clean TiN(100) surface, reaction Ru(tmm)(CO)3 → Ru(tmm)(CO)2* + CO* (Ru(tmm)(CO)3 = tricarbonyl(trimethylenemethane)ruthenium) at a full inhibitor layer of octylphosphonic acid (bound by OctPO3H2 → PC8H18O3* + ½ H2; 5.0 per nm²), less one molecule per cell,, cell footprint 1.78 nm² | optB88-vdW//r2SCAN+rVV10 (remark: not checked against measurements; from a constrained structure, not a true saddle; its electronic state is in doubt) | activation energy E_a referenced to the adsorbed state: 3.54 eV
non-crystalline Al2O3 with 7.2 surface OH groups per square nanometer, reaction [C8H18O3P]* + Mo(CO)6 → [C8H18O3P]Mo(CO)5* + CO at a full inhibitor layer of octylphosphonic acid (bound by OctPO3H2 → OctPO3H2*; 4.5 per nm²), less one molecule per cell,, 1.11 nm² supercell, gas pressure 10 Pa | transition-state theory on rev-vdW-DF2//r2SCAN+rVV10 (remark: not checked against measurements; one patch of a glass that a learned potential made; the reference layer relaxed to a lower form; the slab has a lower form; with estimated vibrations) | Arrhenius activation energy of the surface reaction starting from the adsorbed state at 250 °C: 1.95 eV | decadic logarithm of the rate coefficient in s⁻¹ for reaction out of the adsorbed state at 250 °C: -6.5 | log10 of the reverse rate constant in s⁻¹ at 250 °C: 11.6 | log10 γ (γ = reaction probability per collision) at 250 °C: -19.1
non-crystalline HfO2 with 6.7 surface OH groups per square nanometer, reaction MoCl5 → MoCl4* + Cl* at a full inhibitor layer of acetylacetone (enol) (bound by Hacac + OH* → C5H7O2* + H2O; 3.3 per nm²), less one molecule per cell,, 1.19 nm² supercell, gas pressure 10 Pa | transition-state theory on r2SCAN+rVV10 (remark: not checked against measurements; from a constrained structure, not a true saddle; one patch of a glass that a learned potential made; other bonds change too; the inhibitors move aside, over an unknown barrier; the product can fall back, so it assumes a further step that takes 1 s; the top may be a constrained point on the way into the layer; with estimated vibrations) | lg(r_net / s⁻¹) per site, competing pathways excluded, T = 250 °C: 3.0 | lg(r_net / s⁻¹) per site, competing pathways excluded, T = 400 °C: -0.5
bare Mo(110), reaction MoO2Cl2 → MoO2Cl* + Cl* at a full inhibitor layer of benzenethiol (bound by PhSH → C6H5S* + ½ H2; 2.0 per nm²), less one molecule per cell,, 1.54 nm² cell | r2SCAN+rVV10 (remark: not checked against measurements) | reaction energy to the adsorbed products, relative to the separated reactants: -5.59 eV
Cu (111), bare, reaction C6H9* + H2O → BuCCH + OH* at a full inhibitor layer of 1-hexyne (bound by BuCCH → C6H9* + ½ H2; 6.1 per nm²), cell footprint 1.48 nm² | r2SCAN+rVV10 (remark: this method missed its lab check on layers' densities and losses; includes a rearrangement of the surface) | activation energy E_a referenced to the adsorbed state: 0.72 eV
W (110), bare, tetrakis(dimethylamido)hafnium adsorbed on a full inhibitor layer of tris(dimethylamino)(methyl)silane (bound by SiMe(NMe2)3 → SiC5H15N2* + C2H6N*; 1.3 per nm²), less one molecule per cell,, 1.48 nm² supercell, gas pressure 10 Pa | transition-state theory on rev-vdW-DF2//r2SCAN+rVV10 (remark: not checked against measurements; with estimated vibrations) | log₁₀ of the equilibrium fractional surface coverage of the undissociated molecule at 250 °C, reactions excluded: -2.9
model SiOCH: methylated a-SiO2, 2.8 Si-CH3 nm⁻², 1.4 OH nm⁻², reaction O-H* + Mn(EtCp)2 → O-Mn(EtCp)* + EtCpH (Mn(EtCp)2 = bis(ethylcyclopentadienyl)manganese), cell footprint 1.45 nm² | ωB97M-V//r2SCAN+rVV10 (remark: not checked against measurements; one patch of a glass that a learned potential made; the gas's spin state is unsure; the slab may have a lower form) | reaction energy to the adsorbed products, relative to the separated reactants: -1.38 eV | overall reaction energy, separated reactants to separated products: -0.38 eV | overall reaction energy, separated reactants to separated products (annealed surface): -0.57 eV
Ru (0001), bare, reaction C11H19O2* + H2O → Hthd + OH* at a full inhibitor layer of 2,2,6,6-tetramethyl-3,5-heptanedione (enol) (bound by Hthd → C11H19O2* + ½ H2; 1.9 per nm²), 1.57 nm² supercell, gas pressure 10 Pa | transition-state theory on rev-vdW-DF2//r2SCAN+rVV10 (remark: r2SCAN+rVV10 missed its lab check on layers' densities and losses; the loss may only thin the layer; the reference surface relaxed to a lower form) | lg(r_net / s⁻¹) per site, competing pathways excluded, T = 150 °C: 3.5 | lg(r_net / s⁻¹) per site, competing pathways excluded, T = 250 °C: 4.6 | lg(r_net / s⁻¹) per site, competing pathways excluded, T = 350 °C: 4.6 | lg(r_net / s⁻¹) per site, competing pathways excluded, T = 450 °C: 4.5
wurtzite CoO(0001) with 5.7 bridging OH per nm² (a model of cobalt's native oxide), reaction Ru(cymene)(chd) → Ru(cymene)* + chd (Ru(cymene)(chd) = (1,3-cyclohexadiene)(p-cymene)ruthenium), 1.40 nm² cell | r2SCAN+rVV10 (remark: not checked against measurements) | reaction energy to the adsorbed products, relative to the separated reactants: -0.12 eV | overall reaction energy, separated reactants to separated products: 0.61 eV | energy required to desorb the gaseous product: 0.73 eV
amorphous MoO3 surface bearing 4.1 OH groups per square nanometer, a model of the native oxide on Mo metal, tricarbonyl(trimethylenemethane)ruthenium adsorbed on a full inhibitor layer of aniline (bound by aniline + OH* → C6H6N* + H2O; 2.7 per nm²), less one molecule per cell,, cell footprint 1.46 nm² | transition-state theory on r2SCAN+rVV10 (remark: not checked against measurements; one patch of a glass that a learned potential made; with estimated vibrations) | Arrhenius E_a for molecular desorption at 250 °C: 0.88 eV | base-10 logarithm of the Arrhenius A factor for non-dissociative desorption in s⁻¹ at 250 °C: 17.6 | decadic logarithm of the molecular desorption rate constant in s⁻¹ at 150 °C: 7.0 | decadic logarithm of the molecular desorption rate constant in s⁻¹ at 250 °C: 9.1 | decadic logarithm of the molecular desorption rate constant in s⁻¹ at 350 °C: 10.4
hydroxylated monoclinic ZrO2(-111), with 4.5 bridging OH per nm², HfCl4 adsorbed on a full inhibitor layer of acetic acid (bound by AcOH + OH* → C2H3O2* + H2O; 4.5 per nm²), less one molecule per cell,, 1.33 nm² cell | transition-state theory on r2SCAN+rVV10 (remark: not checked against measurements; with estimated vibrations) | Arrhenius E_a for molecular desorption at 250 °C: 2.18 eV | base-10 logarithm of the Arrhenius A factor for non-dissociative desorption in s⁻¹ at 250 °C: 17.3 | decadic logarithm of the molecular desorption rate constant in s⁻¹ at 150 °C: -8.7 | decadic logarithm of the molecular desorption rate constant in s⁻¹ at 250 °C: -3.7 | decadic logarithm of the molecular desorption rate constant in s⁻¹ at 350 °C: -0.4
germanium (100) surface, 2×1 dimer reconstruction, with one hydrogen atom on each dimer atom, reaction AsH3 → AsH2* + H*, cell footprint 1.28 nm² | r2SCAN+rVV10 (remark: this method missed its lab check on barriers) | activation energy E_a referenced to the adsorbed state: 1.98 eV | transition-state level, with the zero of energy at the separated reactants: 1.76 eV
β-phase Si3N4 (0001) facet with areal densities [Si-H] = 6.0 nm⁻² and [NH] = 6.0 nm⁻², reaction MoF6 → MoF5* + F* (opening one of the surface's Si-N bonds), cell footprint 1.50 nm² | rev-vdW-DF2//r2SCAN+rVV10 (remark: r2SCAN+rVV10 missed its lab check on barriers; the path was followed in a higher electronic state) | transition-state level, with the zero of energy at the separated reactants: 1.51 eV
clean (010) surface of orthorhombic NiSi (Pnma, b < a and b < c), reaction RuCp2 → C10H9Ru* + H* (by C-H scission; RuCp2 = bis(cyclopentadienyl)ruthenium), cell footprint 1.13 nm² | rev-vdW-DF2//r2SCAN+rVV10 (remark: r2SCAN+rVV10 missed its lab check on barriers; a higher saddle may lie on the way; crowded by its periodic images; the slab has a lower form) | transition-state level, with the zero of energy at the separated reactants: -0.51 eV
GaN(0001) with 0.75 ML OH + 0.25 ML H2O on the surface Ga atoms, bis(ethylcyclopentadienyl)ruthenium adsorbed, 1.05 nm² supercell, gas pressure 10 Pa | transition-state theory on HSE06-D3(BJ)//r2SCAN+rVV10 (remark: not checked against measurements; the polar slab has an unscreened field; the slab has a lower form) | log₁₀ of the equilibrium fractional surface coverage of the undissociated molecule at 250 °C, reactions excluded: -6.4
disordered RuO2 adlayer on Ru(0001) with surface OH coverage of 3.8 per nm² (model of native RuOx on Ru), reaction O-H* + Mo(NMe2)4 → O-Mo(NMe2)3* + HNMe2 (Mo(NMe2)4 = tetrakis(dimethylamido)molybdenum), 1.57 nm² supercell, gas pressure 10 Pa | transition-state theory on r2SCAN+rVV10 (remark: this method missed its lab check on sticking probabilities; a lower path may exist; one patch of a glass that a learned potential made) | log10 of the reverse rate constant in s⁻¹ at 250 °C: 10.9 | log10 γ (γ = reaction probability per collision) at 250 °C: 0.0